- GeRhTe₃ (R-3), 2D form, 3-layer: DFT-r2SCAN ionization energy 5.04 eV
- Tl₂HSBr (P2₁/m), (100) surface plane, 6.0 Å thick layer: HSEsol ionization energy 5.46 eV
- Sr₂Cu₂HfSe₅ (C2/m), (010) surface plane, 4.0 Å thick layer: DFT-PBEsol ionization energy 5.09 eV
- Ga₃AlP₃As (Pmm2), (100) surface plane, 9.7 Å thick layer: DFT-PBEsol ionization energy 5.27 eV
- ordered K₁.₅Na₁.₅Bi (P3m1), (11-20) surface plane, 5.6 Å thick layer: DFT-r2SCAN ionization energy 2.57 eV
- InP (P42/mnm), (100) surface, 7.2 Å film: DFT-r2SCAN ionization energy 5.45 eV; vs experiment: InP (F-43m): ionisation energy = 5.65 eV ((100) face, cleaned and annealed surface, UV photoemission)
- ordered BaSe₀.₅Te₀.₅ (P4/mmm), (110) surface plane, 13.5 Å thick layer: TASK ionization energy 4.42 eV
- Ca₄GeS₅, thin (100)-oriented layer, ≈9-Å-thick layer with the outermost Ca substituted by Pb, indices in the ordered crystal's lattice basis: DFT-r2SCAN ionization energy 4.49 eV